DFT results

Task: estimate the PET-MAD-S 1.6 (machine-learned potential) result for CaMgS2 (space group R-3m).
Answer: average volume per atom 20 Å3/atom

Task: estimate the DFT-PBEsol result for the (11$\bar{2}$0) trigonal SrAl$_{2}$Si$_{2}$ surface (space group P$\bar{3}$m1) (4.2 Å thick film).
Answer: EA 3.4 eV